Simulation summary

Compound & System & Functional & Remark & Infrared intensity (per cell, field normal to the surface) [km/mol] \\
\hline
low-cristobalite SiO$_2$(101) (single-silanol coverage: 4.9 nm⁻²) & band of the Si-O stretch of OH bonded to Si and Y (one mode per cell) at the reacting site before the step Y-O-H* + HfCl4 → Y-O-HfCl3* + HCl (earlier: YCp3 binds at O-H and loses Cp as CpH, then H2O replaces the grafted group's Cp with OH, releasing CpH (twice)), 1.6 nm² cell & r²SCAN+rVV10 & not checked against measurements; one OH had gained or lost an atom beforehand, which the equation doesn't show; noisy force constants & 47 \\